DFT results

GeAsSe (Pnna, #52), interstitial hydrogen atom (H_i) by HSE06 (remark: a lower state may be missing) -> most positive thermodynamically stable charge state 1 e, minimum stable charge q_min -1 e
CH2NH* → CH2* + NH* on Si-terminated PtSi(011) (b < a < c) by harmonic transition-state theory on rev-vdW-DF2 (remark: this method missed its lab check on barriers) -> base-10 logarithm of the forward reaction rate constant in s⁻¹ at 200 °C -3.6, base-10 logarithm of the forward reaction rate constant in s⁻¹ at 300 °C -0.5, base-10 logarithm of the forward reaction rate constant in s⁻¹ at 400 °C 1.8, log10 of the reaction probability per incident gas molecule at 300 °C -0.8
gaseous WHCl3, name: trichlorohydridotungsten by binary-encounter-Bethe (BEB) theory on Hartree-Fock orbitals with an ωB97M-V threshold (remark: not checked against measurements; Hartree-Fock's electronic state may differ from DFT's) -> total electron-impact ionization cross section at 70 eV 13.9 Å², total electron-impact ionization cross section at 100 eV 13.4 Å², total electron-impact ionization cross section at 200 eV 10.5 Å², total electron-impact ionization cross section at 500 eV 6.09 Å², total electron-impact ionization cross section at 1000 eV 3.67 Å²
the aqueous cleavage of the Sn-O bond of Sn(OH)3-OSn(OH)3 (a cluster model of SnO2) by NH2OH (by its O), 3 further explicit waters, etchant at 1 mol/L, a path on which the metal first binds the new group by ωB97M-V/SMD//B3LYP-D4 (remark: this method missed its lab check; the metal has fewer neighbors than in many solids, so may react far more easily than its film; the metal may hold too few waters; ωB97M-V's barriers on metals are below measured ones; forms with a further bridge, which can be much lower, were left out) -> ΔG‡ component at 25 °C from the electronic energy in vacuum 117.9 kJ/mol, continuum solvation correction ΔΔG_solv to the free-energy barrier at 25 °C -57.8 kJ/mol, contribution of the zero-point energy change to the free energy of activation at 25 °C -9.0 kJ/mol, thermal correction to ΔH‡ at 25 °C (ZPE not included) -2.8 kJ/mol, entropic contribution (−TΔS‡) to the Gibbs free energy of activation at 25 °C 4.6 kJ/mol
polar orthorhombic (Pca21) Hf0.5Zr0.5O2 with Ti on 6.25% of the cation sites, (111) film at +1% biaxial strain, one quasi-random Hf15Zr15Ti2O64 cell, uniform polarization reversal with oxygen crossing the cation planes, through Pbcm by PBEsol (remark: the same calculation in r2SCAN+rVV10 missed its lab check; real films switch at far lower fields) -> Ec,int from the path's maximum slope, forward direction 14.9 MV/cm, backward-switching intrinsic Ec, from the steepest gradient of the energy–polarization path 15.8 MV/cm
free-standing (101) slab of tetragonal (P42/nmc) Hf0.5Zr0.5O2 with 5 cation layers, indexed on a 3.6 × 3.6 × 5.2 Å cell, Hf and Zr in alternate planes, with 3 HCl taken up on each face per 45 Å² cell by r2SCAN+rVV10 (remark: not checked against measurements; it may have no barrier to the lower form; sensitive to the arrangement of H; only metastable; the k-mesh can miss a band edge) -> E_vac − E_CBM(bulk) at the surface with the higher vacuum level 4.10 eV, electron affinity E_vac − EC (bulk EC, lower of the two faces' vacuum levels) 3.73 eV
cyclo[C(CC)CHCH(O)CHCHCH]_ad + O_ad → cyclo[C(CC)CCH(O)CHCHCH]_ad + OH_ad on the (111) surface of Mo by RPBE//rev-vdW-DF2 (remark: not checked against measurements) -> reaction energy with each species adsorbed separately 0.03 eV
MnCp2 adsorbed on α-cristobalite SiO2(101) with 4.9 single silanols per nm², coverage 0.61 per nm², intact by r2SCAN+rVV10 (remark: this method missed its lab check) -> energy of adsorption, negative when adsorption is favorable -0.86 eV
amorphous mixed oxide of indium, gallium and zinc in the atomic proportions 1:1:4, O atom (bonded to 4 Zn; 3.42 Å from the defect) at an O vacancy (charge +2; the missing O was bonded to 1 In, 1 Ga and 2 Zn; nearest metals Zn at 1.7 Å, Zn at 2.1 Å, Ga at 2.3 Å, In at 2.7 Å and Zn at 3.1 Å) by r²SCAN (remark: such values missed their lab check; a learned potential made the glass) -> nuclear quadrupole coupling constant C_Q of ¹⁷O 2.53 MHz, EFG asymmetry parameter η 0.65
H3O⁺-promoted hydrolysis of the Si–N bond of the Si3N4 model cluster SiF3-N(SiH3)2 in water, 3 further explicit waters, etchant at 1 mol/L, associative path by B3LYP-D4/C-PCM (remark: this method missed its lab check; ωB97M-V's Si-N barriers are far below those from measured etch rates) -> free energy difference at 25 °C between the two points that fix the ωB97M-V barrier (upper minus lower) 68.4 kJ/mol
bare Si0.5Ge0.5(100), with buckled dimers (p(2×2)), reaction Si2H6 → SiH2(SiH3)* + H*, 1.22 nm² cell by rev-vdW-DF2//r2SCAN+rVV10 (remark: r2SCAN+rVV10 missed its lab check on barriers; a lower path may exist; one random arrangement of the alloy) -> Ea from the adsorbed state 0.27 eV, transition-state energy relative to the separated reactants -0.26 eV
the gas-phase reaction Mo(MeCp)(CO)(NO) + Si(NH2)4 → MoH(NHSi(NH2)3)(MeCp)(CO)(NO), second reactant: a molecular model of an amino group; surface modeled: silicon nitride by PW6B95-D3(BJ)//ωB97X-D3(BJ) (remark: not checked against measurements) -> reaction enthalpy ΔHr (298 K) -62.6 kJ/mol